DFT results

Crystal & Symmetry & System & Theory & Remark & Result \\
\hline
Ta2V3Si3 & Ibam & (141) surface & r²SCAN & - & E$_{surf}$ 2.58 J/m^2 \\
Sc$_8$In$_7$RhF$_{48}$ (scandium indium rhodium fluoride) & R$\bar{3}$, rhombohedral & - & r²SCAN & - & volumetric mass density 3.78 g/cm³; energy relative to the most stable decomposition products 5 meV/atom; cohesion energy 4.97 eV per atom \\
Hf$_3$O$_8$Si & I$\bar{4}$2m, tetragonal & - & HSE & - & calculated energy gap 6.30 eV \\
Pd$_4$Au$_3$ intermetallic & Immm, orthorhombic & - & r²SCAN & - & mean atomic volume 16.0 Å³/atom \\
GeIn$_2$Te & I$\bar{4}$2d, tetragonal & - & r²SCAN & - & magnetization M 0.00 μ_B/atom \\
SrHfP2 & R-3m & - & r²SCAN & - & mean atomic volume 22.7 Å³/atom \\
Fe$_4$CoIn$_2$ intermetallic & R$\bar{3}$m, rhombohedral & (10$\bar{1}$4)-oriented surface & r²SCAN & - & electron work function 4.16 eV \\
AlTi$_7$N$_8$ (aluminum titanium nitride) & Fm$\bar{3}$m, cubic & - & r2SCAN+rVV10 & - & G-modulus 198 GPa; elastic modulus 486 GPa \\
(111) CrB-type manganese monoboride surface & - & - & RPBE & - & H adsorption energy (RPBE) -0.35 eV; DFT-RPBE OH adsorption energy -0.20 eV; RPBE adsorption energy of H relative to that of OH -0.14 eV \\
Ga$_4$GeSb$_2$Te & I$\bar{4}$, tetragonal & - & r²SCAN & - & volumetric mass density 5.42 g/cm³; energy relative to the most stable decomposition products 5 meV/atom; cohesion energy 3.05 eV per atom \\
(01$\bar{1}$3) AsCeCuH surface & P$\bar{3}$m1, trigonal & - & r²SCAN & - & E$_{surf}$ 0.99 J/m^2 \\
NbMoB (niobium molybdenum boride) & Cmcm, orthorhombic & (061)-oriented surface & r²SCAN & - & electron work function 4.48 eV \\
Cd$_3$BeS$_4$ (cadmium beryllium sulfide) & I$\bar{4}$2m, tetragonal & point defect Ga$_{\mathrm{Be}}$ & the study of a defect (r2SCAN, against HSE06's band edges) & - & defect formation energy for a midgap Fermi level, minimized over the allowed atomic chemical potentials -0.58 eV; E$_{form}$ (lowest-energy defect site, midgap E$_F$, growth conditions favouring the defect) -0.58 eV \\
LiO$_6$Si$_2$V pyroxene & - & - & r2SCAN+U & - & volumetric mass density 3.36 g/cm³; energy relative to the most stable decomposition products -14 meV/atom \\
(110) CIn$_{32}$P$_{31}$ surface & P$\bar{4}$3m, cubic & - & r2SCAN+rVV10 & - & E$_{surf}$ 0.86 J/m^2 \\
NaNdS$_2$ (sodium neodymium sulfide) & R$\bar{3}$m, rhombohedral & - & HSE & 4f levels left out & calculated direct gap E$_g$^dir 3.67 eV; calculated band gap with SOC 2.98 eV \\